Simulation summary

Within revPBE, CsLaMoO5 (P4/nmm) (remark: doubtful) is found to have a hole effective mass (harmonic mean over directions) of 2.792 m0.

Within TPSS, Ga2Al2Sb3As (R3m) (remark: doubtful: it includes the strain energy of another functional's geometry) is found to have an E<sub>f</sub> of -0.16 eV per atom.